First-principles data

* RuLi6N4 (P4_2/nmc, No. 137): HSE06 sizes of the largest moments within atomic spheres (Ru) 0.83 μB, sizes of the largest moments within atomic spheres (N) 0.13 μB
* GaZr2N (R3m, No. 160): r2SCAN absorption of a small sphere in water (400 to 700 nm) 14 μm²/μm³, absorption of a small sphere in water (700 to 1350 nm) 5.3 μm²/μm³
* Al2GeSe (I-42d): r2SCAN volume 23.7 Å³/atom
* SnMnAg2S4 (I-4, No. 82): r2SCAN shear modulus 14.1 GPa, Young's modulus 39.2 GPa, Poisson ratio 0.39, density 4.55 g/cm³, hydrostatic bulk modulus 57.4 GPa, universal anisotropy index 1.0 [measured: SnMnAg2S4 (orthorhombic): density = 4.55 g/cm³ (from X-ray cell)]
* Pt6NiFe (P4/mmm, No. 123): r2SCAN site moments (Fe) 3.53 μB, site moments (Ni) 0.91 μB
* BaY2F8 (BYF) (P4/mmm, No. 123): r2SCAN bulk over shear modulus 1.88, longitudinal sound speed 5.29 km/s, transverse sound speed 2.95 km/s, mean sound speed 3.29 km/s, Debye temperature 383 K, minimum lattice thermal conductivity 0.95 W/(m K) [measured: BaY2F8 (C2/m): Debye temperature = 389 K (calorimetric, from specific heat at 1.5-25 K)]
* Zn9Ag2Mg3 (Immm, No. 71): r2SCAN mean Bader basin volume (Mg) 7.3 Å³, mean Bader basin volume (Ag) 21.7 Å³, mean Bader basin volume (Zn) 18.9 Å³
* Sn4AgPt3Y2 (P-4m2, No. 115), 119Sn Mössbauer resonance: r2SCAN mean isomer shift against CaSnO3 or SnO2 1.52 mm/s
* SnLa6P2Se3 (C2/m, No. 12): r2SCAN+rVV10 interband ε2 (0.5 eV) 10, interband ε2 (0.75 eV) 4.8, interband ε2 (1 eV) 4.6, interband ε2 (1.25 eV) 5.9, interband ε2 (1.5 eV) 6.5, interband ε2 (2 eV) 4.4
* MnSbPoO6 (Cc, No. 9): r2SCAN+U effective density of valence states at 300 K 2e+20 per cm³, distance to the next valence band of its spin 0.08 eV, distance to the valence top of the other spin 0.80 eV
* InSr2SbS5 (Cmc2_1, No. 36): r2SCAN+rVV10 shifted to the HSE06 gap refractive index at 589 nm (along a) 3.06, refractive index at 589 nm (along b) 2.76, refractive index at 589 nm (along c) 2.98
* RhYO3 (Cmcm, No. 63): r2SCAN formation energy -2.41 eV/atom
* VSb3P4O16 (Pm, No. 6): r2SCAN+U Curie temperature 0.64 K, mean field temperature 1.9 K, Curie Weiss temperature 1.9 K, magnon bandwidth 1.0 meV, spin wave stiffness 0.94 meV Å², exchange stiffness 0.00 pJ/m
* TlCu2Se2O6 (P-1, No. 2): r2SCAN site moments (Cu) 0.37 μB
* TiMn2Se4 (Cm, No. 8): r2SCAN states at the Fermi level per eV per atom of its element (Mn 3d) 0.068, states at the Fermi level per eV per atom of its element (Ti 3d) 0.27, states at the Fermi level per eV per atom of its element (Se 4p) 0.069
* Ir5Mg (R32, No. 155): r2SCAN formation energy -0.10 eV/atom
* ThRa6O8 (Fm-3m, No. 225): r2SCAN energy above hull 25 meV/atom, cohesive energy 5.34 eV/atom, density 7.91 g/cm³, formation energy with spin-orbit coupling -2.851 eV/atom
* RuMn3Sr8O16 (I4/mmm, No. 139): r2SCAN+U shear modulus 76.3 GPa, Young's modulus 192 GPa, Poisson ratio 0.26, density 5.47 g/cm³, hydrostatic bulk modulus 133 GPa, universal anisotropy index 0.04
* MnCrVTi (P4mm, No. 99): r2SCAN permittivity at 633 nm (ε1) 7.2, permittivity at 633 nm (ε2) 16
* ReBi3O8 (I2_13, No. 199): r2SCAN volume 16.2 Å³/atom
* PaHBr2 (R3m, No. 160): r2SCAN+rVV10 field gradient Vzz (H) -0.47 ×10²¹ V/m², field gradient's asymmetry (H) 0.00, quadrupole coupling size (H) 0.033 MHz, highest NQR line (H) 0.025 MHz
* Al5Ag2Sr (Immm, No. 71): r2SCAN mean Bader charge (Sr) 1.36 e, mean Bader charge (Ag) -2.24 e, mean Bader charge (Al) 0.62 e
* Hf2ReRh (Fm-3m): r2SCAN plasma frequency 2.98 eV, rms Fermi velocity 5.40 ×10⁵ m/s, resistivity times mean free path 31.7 ×10⁻¹⁶ Ω m²
* Sc3Ga2Ge3 (I4cm): r2SCAN unscreened plasma energy of free electrons 3.17 eV, least unscreened plasma energy over polarisations 2.80 eV, lowest plasmon 15.86 eV, sunlight absorbed by an opaque piece 40 %, daylight through a 10 nm film 18 %, width of hyperbolic range 0.00 eV
* Zn8Ag6Sc (R-3, No. 148): r2SCAN nearest neighbours (Zn–Zn) 2.60 Å, nearest neighbours (Ag–Zn) 2.63 Å, nearest neighbours (Sc–Ag) 2.92 Å
* GaMgYLa (F-43m, No. 216): r2SCAN volume 26.6 Å³/atom
* PuNa2O2Cl4 (C2/m, No. 12): r2SCAN electron effective mass 10.00 m_e
* RaYF5 (C2/c): r2SCAN formation energy -4.34 eV/atom
* V5Ge2Si (I4/mcm, No. 140): r2SCAN shear modulus 120 GPa, Young's modulus 284 GPa, Poisson ratio 0.19, density 6.62 g/cm³, hydrostatic bulk modulus 153 GPa, universal anisotropy index 0.11
* C13H13F3O3S (Cc, No. 9): r2SCAN + SOC r2SCAN gap with the coupling 4.05 eV
* LiLuF4 (lithium lutetium fluoride) (I4_1/a, No. 88): r2SCAN + SOC valence spin splitting 0.00 meV, valence spin splitting coefficient α 0.00 eV Å, conduction spin splitting 0.00 meV, conduction spin splitting coefficient α 0.00 eV Å
* ScCuSe2 (P2_1/c, No. 14): HSE06 computed band gap 1.55 eV